Simulation summary

| Crystal | Symmetry | System | Method | Remark | Result | measured |
|---|---|---|---|---|---|---|
| V3SiC | Cmcm | - | phonons alone in r²SCAN, at 300 K | - | conduction-electron mean free path at 300 K calculated with r2SCAN plus any correction for spin-orbit interaction 3.4 nm; phonon contribution to the electrical resistivity at 300 K 48.93 μΩ·cm | - |
| TiTa2Nb2 | R-3m | - | DFT-r2SCAN | - | volumetric mass density 11.09 g/cm^3; E_hull (compound itself excluded from the hull) 34 meV atom⁻¹; cohesive energy of the solid 6.66 eV/atom; D(E_F) 1.38 per eV per atom | - |
| Ag2HgO2 | P4_32_12 | - | DFT-r2SCAN | - | r2SCAN electron-phonon coupling constant λ at a doping of 0.05 electrons per atom 0.199; r2SCAN logarithmically averaged phonon energy ħω_log with 0.05 added electrons per atom 18.2 meV; superconducting T_c from an anisotropic r2SCAN calculation with 0.05 extra electrons/atom 0.0 K; r2SCAN superconducting T_c for n-type doping of 0.05 electrons/atom 0.0 K | - |
| MnP-type palladium monosilicide | Pnma | - | PBEsol with the coupling to phonons | - | electronic specific heat coefficient γ 1.60 mJ/(mol K²) | - |
| GaSbO3 | Pcca | - | DFT-HSE06 | - | calculated band gap E_g 2.71 eV | - |
| Tm2CdS4 thiospinel | - | - | DFT-HSE06 | 4f levels left out | calculated band gap E_g 2.13 eV | optical gap 2.4 eV (spinel, approximate, optical absorption) |
| Cs2Mg2Te3 | C2/m | - | r²SCAN+rVV10 | - | mean atomic volume 40.0 A^3/atom | - |
| Li2TiN2 | P-3m1 | (0001) surface | DFT-r2SCAN | - | VBM depth below vacuum 2.07 eV | - |